DFT results

## Co4Al3Si (#146), ε_biax = +1.6% in the (0001) plane, all other strains zero
GGA-PBE results
density of electronic states g(E) within roughly 0.2 eV on either side of the Fermi level: 0.775 states/eV per atom
spin polarisation near the Fermi level: -5.57 %
largest atomic spin magnetic moment: 0.517 μB
E_strain: 6.767 meV per atom
half-trace of the in-plane stress tensor (compression negative): 5.831 GPa

## BaPbZr2O6 (#8), under biaxial strain of -2.25% in the (100) plane
GGA-PBEsol results
volume: 14.2 Å³ per atom

## Mn2ZrSnO6 (#146)
GGA-PBEsol results
total magnetic moment per atom: 0.00 μB/atom

## Mn3Nb2O8 (C2/c)
PBE+U results
computed gap between occupied and unoccupied bands at the sampled k-points (may overestimate the band gap, reported as 0 below 0.1 eV): 2.87 eV

## LuAuSn (F-43m)
GGA-PBE results
density of electronic states g(E) within roughly 0.2 eV on either side of the Fermi level: 0.081 states/eV per atom

## Sr2TiPbO6 (#38)
GGA-PBE results
computed energy band gap: 0.90 eV

## ScInSi2O7 (C2), -2% biaxial strain in the (001) plane
GGA-PBEsol results
E_strain: 6.953 meV per atom
half-trace of the in-plane stress tensor (compression negative): -4.550 GPa

## WMoTe4, 2D slab
GLLB-SC results
direction-averaged hole mass m_h (harmonic mean): 0.520 m0